Relaxed structures from a DFT study of the gas-phase insertion RhH(CO)4 + SiCl2 → Rh(SiHCl2)(CO)4

They can include metastable forms and fragments. Learned potentials proposed many of the starting structures.

A free molecule (4 C, 2 Cl, 1 H, 4 O, 1 Rh and 1 Si atoms, singlet), relaxed in ωB97X-D3(BJ):
13
pbc="F F F"
Rh -0.033 0.599 0.144
C -0.267 2.511 0.663
O -0.401 3.597 0.957
C 1.544 0.286 1.258
O 2.46 0.099 1.904
C -1.778 -0.014 0.804
O -2.785 -0.375 1.186
C 0.165 0.938 -1.772
O 0.282 1.133 -2.886
Cl 0.163 -2.911 1.145
Si 0.267 -1.646 -0.476
H 1.56 -1.94 -1.127
Cl -1.177 -2.276 -1.801
